Computed values

Ba3In2As4 in C2/c by r2SCAN+rVV10 -> specific heat at constant volume at 298 K 0.231 J/g·K
brannerite-type MgO6V2 by r2SCAN+rVV10 -> specific heat at constant volume at 298 K 0.715 J/g·K
BaNiO5Pr2 in Immm by r2SCAN+U -> specific heat at constant volume at 298 K 0.344 J/g·K
Ba2OTe in Cmcm by r2SCAN+rVV10 -> specific heat at constant volume at 298 K 0.227 J/g·K
AgAsRb2S4 in P-1 by r2SCAN+rVV10 -> specific heat at constant volume at 298 K 0.384 J/g·K
CdMgSSe in P3m1 by r2SCAN+rVV10 -> specific heat at constant volume at 298 K 0.372 J/g·K
CuMgO2 in I41/amd by DFT (r2SCAN) -> specific heat at constant volume at 298 K 0.655 J/g·K
Ca3MgTe4 in P4/mmm by r2SCAN+rVV10 -> specific heat at constant volume at 298 K 0.294 J/g·K